Computed values

Q: What does PET-MAD-S 1.6 (machine-learned potential) give for tetragonal tantalum ruthenium silicide (TaRu<sub>5</sub>Si<sub>4</sub>) in P4/mmm?
A: The isotropic shear modulus μ (Hill approximation) is 104.8 GPa, the polycrystalline Young's modulus (Hill) is 272.1 GPa, the elastic modulus C<sub>11</sub> is 397.7 GPa, the elastic modulus C<sub>12</sub> is 119.5 GPa, the elastic modulus C<sub>13</sub> is 150.4 GPa and the elastic modulus C<sub>33</sub> is 385.1 GPa.